First-principles data

When amorphous SnO2 with one added Co atom (mean over cells' lowest sites) is calculated with DD-PBE0 on r2SCAN geometries (remark: not checked against measurements; a learned potential made the glass), the E(+3/+2) - E_VBM is 1.24 eV. When a substitutional Mn impurity at the Te site in alpha-tellurium dioxide is calculated with DD-RSH-CAM (remark: less sure for a partly filled d or f shell; the host's gap may be too wide; this method missed its lab check), the E(-1/-2) - E_VBM is 1.88 eV and the E_CBM - E(-1/-2) is 3.09 eV. When a complex of a missing Hf atom and a missing O atom in baddeleyite-type hafnium oxide (on the O site with 3 Hf neighbours at a mean 2.08 Å, net spin 0 μB at charge -2 and 1 μB at charge -3, in a metastable form at charge -2) is calculated with DD-r2SCAN, the E(-2/-3) - E_VBM is 5.38 eV and the E_CBM - E(-2/-3) is 1.20 eV. We ran DD-RSH-CAM on a substitutional Pd impurity at the Sc site in monoclinic ordered Sc0.125Al0.875N (No. 8) (an ordered alloy) (remark: less sure for a partly filled d or f shell) and found that its E(-1/-2) - E_VBM is 4.26 eV, its E_CBM - E(-1/-2) is 1.74 eV, its E(-2/-3) - E_VBM is 5.17 eV and its E_CBM - E(-2/-3) is 0.83 eV. We ran DD-PBE0 on r2SCAN geometries on an extra Mo atom in amorphous Ta3N5 (mean over cells' lowest sites) (remark: not checked against measurements; a learned potential made the glass) and found that its E(+6/+4) - E_VBM is 1.31 eV and its E(+4/+2) - E_VBM is 1.49 eV. We ran HSE06 on a complex of a missing C atom and the H interstitial in 4H-silicon carbide (No. 186) (on the quasi-cubic site of C, net spin 0 μB at charge +1 and 1 μB at charge 0) and found that its E(+1/0) - E_VBM is 1.97 eV and its E_CBM - E(+1/0) is 1.18 eV. When Mn on Al's site in α-Al2O3 (R-3c) (net spin 4 μB at charge 0 and 5 μB at charge -1) is calculated with r2SCAN (remark: this method missed its lab check), the E(0/-1) - E_VBM is 3.42 eV and the E_CBM - E(0/-1) is 3.73 eV. When C on O's site next to interstitial H in HfZrO4 (Pc) (on the O site with 2 Hf + 1 Zr neighbours at a mean 2.11 Å, net spin 1 μB at charge +2 and 0 μB at charge +1, in a metastable form at charge +1) is calculated with DD-r2SCAN (remark: it has rearranged away from the named sites; one charge is never the lowest (negative U)), the E(+2/+1) - E_VBM is 2.77 eV and the E_CBM - E(+2/+1) is 3.56 eV. We ran DD-r2SCAN on a complex of a substitutional Hf impurity at the Al site and a substitutional Ti impurity at the Al site in AlN (aluminum nitride) (in its lowest form at each charge) (remark: the spin is unsure; not checked against measurements) and found that its E(0/-1) - E_VBM is 5.55 eV, its pressure coefficient of the energy separation from the VBM up to the (0/-1) level is 14 meV/GPa and its d[EC − ε(0/-1)]/dP is 29 meV/GPa. When Gd on Mo's site in 2H-MoS2 (P63/mmc) is calculated with DD-RSH-CAM + a hydrogenic model with r2SCAN's band mass (remark: not converged with the cell's size; this method missed its lab check; 4f levels left out), the E(0/-1) - E_VBM is 0.09 eV and the E_CBM - E(0/-1) is 1.29 eV. We ran HSE06 on a complex of a substitutional P impurity at the Si site and a missing Si atom in low quartz (silica) (net spin 0 μB at charge -1 and 1 μB at charge -2) (remark: one charge is never the lowest (negative U)) and found that its E(-1/-2) - E_VBM is 5.23 eV and its E_CBM - E(-1/-2) is 2.59 eV. We ran r2SCAN with HSE06 band edges on the Pt interstitial in GaP (gallium phosphide) (remark: a lower state may be missing; spin-orbit coupling matters here, and is left out; less sure for a partly filled d or f shell; a charge may not be stable) and found that its E(+2/+1) - E_VBM is 0.14 eV and its E_CBM - E(+2/+1) is 2.12 eV. When Mn_Zr defect in a free-standing 1T-ZrSe2 monolayer is calculated with r2SCAN+rVV10 (remark: the carrier is lower when delocalised; such values missed their lab check), the E(+2/0) - E_VBM is -0.61 eV, the E_CBM - E(+2/0) is 1.45 eV and the Fermi-level position of the +2/0 charge-state transition, with the vacuum level as zero is -6.60 eV. We ran DD-r2SCAN on a complex of a substitutional F impurity at the N site and a substitutional Fe impurity at the Ga site in GaN (gallium nitride) (in its lowest form at each charge) (remark: not checked against measurements) and found that its E(+2/+1) - E_VBM is 1.36 eV, its pressure coefficient of the energy separation from the VBM up to the (+2/+1) level is 3 meV/GPa and its d[EC − ε(+2/+1)]/dP is 35 meV/GPa. When Zn on In's site next to Zn on In's site in bixbyite In2O3 (Ia-3) (in its lowest form at each charge) is calculated with DD-r2SCAN (remark: the pair may not be bound; its two charges lie on unlike sites or axes; not checked against measurements), the E(0/-2) - E_VBM is 2.10 eV, the pressure coefficient of the energy separation from the VBM up to the (0/-2) level is 3 meV/GPa and the d[EC − ε(0/-2)]/dP is 33 meV/GPa. When a complex of a substitutional Al impurity at the Sn site and a substitutional Nb impurity at the Sn site in tetragonal rutile tin dioxide (in its lowest form at each charge) is calculated with HSEsol (remark: not checked against measurements), the E(+1/0) - E_VBM is 0.30 eV, the pressure coefficient of the energy separation from the VBM up to the (+1/0) level is -6 meV/GPa and the d[EC − ε(+1/0)]/dP is 59 meV/GPa.